BaFe2C2 (space group I4/mmm), +1.5% (001) biaxial strain
functional: r2SCAN
remark: without LO-TO splitting
highest-frequency Γ mode without LO–TO splitting: 591 cm^-1

Ti4O5 (space group I4/m)
functional: LDA
formation energy per atom: -3.15 eV per atom

CdHBr (space group P1)
functional: r2SCAN
Γ-point frequency of the computational cell's topmost phonon branch: 4413 cm^-1

WFe3Si2 (space group P4/mmm), +1.5% [100] uniaxial strain
functional: r2SCAN
remark: without LO-TO splitting
highest-frequency Γ mode without LO–TO splitting: 469 cm^-1

carbon (space group Fd-3m)
functional: PET-OMat-S (machine-learned potential)
direction-averaged lattice contribution to the thermal conductivity at 300 K: 2245 W/mK
κ_l,avg (300 K, no isotope scattering): 3178 W/mK
measured: thermal conductivity 2000 W/(m K) (diamond, 293 K)

Ti5NbC3 (space group P31m)
functional: r2SCAN
theoretical VBM–CBM gap: 0.00 eV

BiGaF6 (space group R-3)
functional: PET-OMAD-S (machine-learned potential)
frequency of the lowest Γ-point optical mode (negative values denote imaginary frequencies): 96.86 cm^-1

ZrTiPd2Cu2In2 (space group P-4m2)
functional: vdW-DF3-opt2
atomic volume: 16.3 Å^3/atom

Sr2ThAg2S5 (space group C2/m)
functional: MACE-MPA-0 (machine-learned potential)
remark: without LO-TO splitting
highest-frequency Γ mode without LO–TO splitting: 272 cm^-1

palladium dioxide (space group P-3m1), lattice parameters set to NiO2 values
functional: LDA
theoretical VBM–CBM gap: 1.04 eV

FrK3Cl4 (space group Cmmm)
functional: PBEsol
remark: without LO-TO splitting
highest-frequency Γ mode without LO–TO splitting: 160 cm^-1

Sr2In2O5 (space group I-42m), lattice parameters set to Ba2In2O5 values
functional: r²SCAN+D4
remark: without LO-TO splitting
highest-frequency Γ mode without LO–TO splitting: 681 cm^-1

K2Na2HgAs2 (space group R-3m)
functional: HSE06
atomic volume: 34.0 Å^3/atom

Zr2AuZn (space group Pmmm)
functional: PBEsol
remark: without LO-TO splitting
highest-frequency Γ mode without LO–TO splitting: 209 cm^-1

Ge2W (space group I4/mmm)
functional: PET-OMat-S (machine-learned potential)
atomic volume: 15.4 Å^3/atom

Ti2Ge (space group I4/mcm)
functional: PET-MAD-S 1.6 (machine-learned potential)
atomic volume: 16.2 Å^3/atom